Computed values

When a neutral Cu interstitial in KBaVF6 (P3m1) (27-atom cell) is calculated with HISS, the computed gap between filled and empty levels is 0.786 eV, the net spin moment of the cell is 7 μB and the largest spin moment on one atom is 2.070 μB.

When O substituting for N in In4NP3 (Pmm2) (1 in 4) is calculated with r²SCAN+D3(BJ)-ATM, the computed gap between filled and empty levels is 0.000 eV.

We ran PBE0-1/3 on a neutral native S interstitial in CsVS2O8 (P-3) (36-atom supercell) and found that its computed gap between filled and empty levels is 4.610 eV, its net spin moment of the cell is 6 μB and its largest spin moment on one atom is 1.677 μB.

We ran HSE06+D3(BJ) on a Cd-for-In substitution in InGaSe3 (P2_1/m) (1 out of 8) and found that its computed gap between filled and empty levels is 0.000 eV.

We ran HISS on a neutral C monovacancy in Y4CSn2 (I4/mmm) (35-atom supercell) (remark: doubtful: the moment doesn't fit the electron count, so bands are partly filled on this k-mesh) and found that its computed gap between filled and empty levels is 0.000 eV, its net spin moment of the cell is 1 μB and its largest spin moment on one atom is 0.073 μB.

We ran HSE06 on a neutral Cd interstitial in CdZn3O4 (P21) (32-atom cell) and found that its computed gap between filled and empty levels is 0.869 eV.

We ran BLYP on a Cd-for-Cu substitution in CuHg2BSe4 (I-4) (1 out of 5) and found that its computed gap between filled and empty levels is 0.000 eV.

When Ga5AlN2As4 (P3m1) is calculated with r²SCAN-L, the computed gap between filled and empty levels is 0.000 eV.